According to r²SCAN, lithium zinc vanadate (#24) has a formation energy of -2.3 eV per atom. At the r2SCAN+U+rVV10 level, FrBaCrF5 (#139) shows a formation energy of -3.3 eV per atom. At the r²SCAN level, KRh(CN)2 (#38) shows a formation energy of -0.2 eV per atom. At the r²SCAN level, Cs2C2O5 (P21) shows a formation energy of -1.8 eV per atom.